compound; symmetry; case; theory; remark; surface energy [J/m²]
tetragonal Ag2AlBO4 (1 0 0) surface; No. 82; 4.8 Å thick film; optPBE-vdW; doubtful: it includes the strain energy of another functional's geometry; 1.27
tetragonal Au-Ag-Al compound Au2AgAl (1 1 0) surface; No. 123; 8.7 Å thick film; HISS; doubtful: it includes the strain energy of another functional's geometry; 0.96
orthorhombic francium lithium arsenide (FrLi2As); No. 59; (0 1 0)-oriented surface, 14.1 Å thick film; DFT-r2SCAN; -; 0.34
monoclinic InGaAl2P2Sb2 (0 1 0) surface; No. 8; 4.1 Å thick film; PBEsol+D3(BJ); doubtful: it includes the strain energy of another functional's geometry; 0.70
rhombohedral Nb-V-Mo compound Nb2V3Mo2 (0001) surface; No. 166; 18.7 Å thick film; DFT-PBEsol; -; 3.08
monoclinic Rh-Ga compound Rh2Ga5 (0 0 1) surface; No. 15; 10.7 Å thick film; HISS; doubtful: it includes the strain energy of another functional's geometry; 1.42
tetragonal Y-Zn-Ga compound Y3ZnGa2 (1 1 0) surface; No. 123; 5.0 Å thick film; DFT-HSE06; doubtful: it includes the strain energy of another functional's geometry; 1.13
KTcO3; P21/m; (001) surface, 6.5 Å film; HISS; doubtful: it includes the strain energy of another functional's geometry; 0.14